Simulation summary

compound  system  theory  remark  result
amorphous Si3N4 with 4.3 NH2 and 4.3 NH per nm²  reaction Ru(tmm)(CO)3 → Ru(tmm)(CO)2* + CO (Ru(tmm)(CO)3 = tricarbonyl(trimethylenemethane)ruthenium) at a full inhibitor layer of butanoic acid (bound by nPrCOOH + NH2* → C4H7O2* + NH3; 4.3 per nm²), 1.16 nm² cell  HSE06-D3(BJ)//r²SCAN+rVV10  not checked against measurements; from a constrained structure, not a true saddle; its edge-sharing tetrahedra may be unusually reactive; one patch of a glass that a learned potential made; the slab has a lower form  transition-state energy (relative to the separated reactants) 3.11 eV; activation barrier (from the adsorbed state) 3.74 eV; shift of the transition-state energy by the inhibitor (inhibited less uninhibited surface, each at its best site) 2.27 eV
amorphous SiO2 with 4.1×10¹⁴ OH/cm²  reaction [C8H10O2Si]H* + RuO4 → [C8H10O2Si]ORuO2(OH)* at a full inhibitor layer of trimethoxy(phenyl)silane (bound by SiPh(OMe)3 + H* → SiC8H11O2* + CH4O; 2.1 per nm²), less one molecule per cell,, simulation cell cross-section 1.45 nm²  rev-vdW-DF2//r²SCAN+rVV10  not checked against measurements; a lower path may exist; one patch of a glass that a learned potential made; the reference layer relaxed to a lower form; the slab has a lower form  transition-state energy (relative to the separated reactants) 0.58 eV; activation barrier (from the adsorbed state) 1.05 eV
W(110) (clean surface)  reaction Ru(tmm)(CO)3 → Ru(tmm)(CO)2* + CO* (Ru(tmm)(CO)3 = tricarbonyl(trimethylenemethane)ruthenium) at a full inhibitor layer of butylphosphonic acid (bound by BuPO3H2 → PC4H10O3* + ½ H2; 5.4 per nm²), simulation cell cross-section 1.48 nm²  rev-vdW-DF2//r²SCAN+rVV10  not checked against measurements; from a constrained structure, not a true saddle; the inhibitors move aside, over an unknown barrier  transition-state energy (relative to the separated reactants) 8.34 eV; activation barrier (from the adsorbed state) 8.70 eV; shift of the transition-state energy by the inhibitor (inhibited less uninhibited surface, each at its best site) 13.26 eV
bare Ru(0001)  reaction AlMe3 → C3H8Al* + H* (by C-H scission; AlMe3 = trimethylaluminium) at a full inhibitor layer of bis(dimethylamino)dimethylsilane (bound by SiMe2(NMe2)2 → SiC6H17N2* + ½ H2; 1.9 per nm²), 1.57 nm² cell  r²SCAN+rVV10  not checked against measurements; an unconfirmed saddle; other bonds change too; the inhibitors move aside, over an unknown barrier  transition-state energy (relative to the separated reactants) -0.97 eV; activation barrier (from the adsorbed state) 0.16 eV; shift of the transition-state energy by the inhibitor (inhibited less uninhibited surface, each at its best site) 0.75 eV
Cu(111) (clean surface)  reaction Ta(NMe2)5 → C10H29N5Ta* + H* (by C-H scission; Ta(NMe2)5 = pentakis(dimethylamido)tantalum) at a full inhibitor layer of acetic acid (bound by AcOH → C2H3O2* + ½ H2; 6.7 per nm²), less one molecule per cell,, simulation cell cross-section 1.48 nm²  optB88-vdW//r²SCAN+rVV10  not checked against measurements; the inhibitors move aside, over an unknown barrier  transition-state energy (relative to the separated reactants) 0.88 eV; activation barrier (from the adsorbed state) 1.93 eV; shift of the transition-state energy by the inhibitor (inhibited less uninhibited surface, each at its best site) 1.47 eV; reaction energy (from the separated reactants to the adsorbed products) -0.61 eV
amorphous HfO2 with 6.7×10¹⁴ OH/cm²  reaction [CH3O3S]* + Hf(NMe2)4 → NMe2* + [CH3O3S]Hf(NMe2)3* (Hf(NMe2)4 = tetrakis(dimethylamido)hafnium) at a full inhibitor layer of methanesulfonic acid (bound by MeSO3H + OH* → CH3SO3* + H2O; 4.2 per nm²), simulation cell cross-section 1.19 nm²  HSE06-D3(BJ)//r²SCAN+rVV10  not checked against measurements; from a constrained structure, not a true saddle; one patch of a glass that a learned potential made; the constraint may raise the top  transition-state energy (relative to the separated reactants) 1.01 eV; activation barrier (from the adsorbed state) 1.95 eV
amorphous Al2O3 with 7.2 OH per nm²  reaction O-H* + Si3H8 → O-SiH(SiH3)2* + H2, 1.11 nm² cell  HSE06-D3(BJ)//r²SCAN+rVV10  r2SCAN+rVV10 missed its lab check on barriers; a higher saddle may lie on the way; one patch of a glass that a learned potential made; other bonds change too; the slab has a lower form  transition-state energy (relative to the separated reactants) -0.02 eV